DFT results

* Co2Cu4Ni5 (Cm): GGA-PBEsol average distance between Cu and its 12 nearest neighbours 2.485 angstrom, average distance between Co and its 12 nearest neighbours 2.471 angstrom
* CuNi3V4 (Fmm2): r²SCAN average distance between Cu and its 12 nearest neighbours 2.551 angstrom
* CuFePd3 (C2/m): GGA-PBEsol average distance between Cu and its 12 nearest neighbours 2.647 angstrom
* Ag4CuIrNi (Cm): r²SCAN average distance between Cu and its 12 nearest neighbours 2.704 angstrom, average distance between Ag and its 12 nearest neighbours 2.790 angstrom